First-principles data

compound, system, theory, remark, result
"near-interface O vacancy with 2 N substituted for 2 O beside it, for amorphous HfO2 on amorphous InGa3Zn2O8", 0.7 Å into the amorphous InGa3Zn2O8 from interface 1, HSE06, one site in one model; the glass itself may hold the carrier; the defect moves or rebonds away from this site; includes a wider rearrangement of the stack; this method missed its lab check, transition level above valence band of amorphous InGa3Zn2O8 (+3/+2) 2.27 eV; transition level above valence band of amorphous InGa3Zn2O8 (+3/0) 2.27 eV; transition level above valence band of amorphous InGa3Zn2O8 (+2/0) 2.28 eV
interstitial O near the interface of amorphous Al2O3 on amorphous InGa3Zn2O8, "6.4 Å into the amorphous InGa3Zn2O8 from interface 2, bonded to 1 O at charge +2, bonded to 1 Ga + 2 In + 1 Zn at charge -2", TASK, one site in one model; a metastable level in HSE06; the glass itself may hold the carrier; the defect moves or rebonds away from this site; the same calculation in HSE06 missed its lab check, transition level above valence band of amorphous InGa3Zn2O8 (0/-1) 0.81 eV; transition level above valence band of amorphous InGa3Zn2O8 (-1/-2) 0.26 eV